DFT results

Ga7HgP4As4 (P1), far pair
functional: r²SCAN
remark: doubtful: the cell, or its vacuum, may be too small for this result
pair interaction energy E_int (negative values indicate attraction): -1.290 eV

AgNi7B4 (Imma, orthorhombic), middle pair
functional: CHGNet 0.3.0 (machine-learned potential)
pair interaction energy E_int (negative values indicate attraction): 0.064 eV

Au8Cu7Mo (I4/mmm), middle pair
functional: PET-MAD-S 1.6 (machine-learned potential)
pair interaction energy E_int (negative values indicate attraction): -1.293 eV

Zn3Au2Cu16Pt3 (P1, triclinic), middle pair
functional: r²SCAN
remark: doubtful: the reference from which the result counts may be unsound
pair interaction energy E_int (negative values indicate attraction): -0.113 eV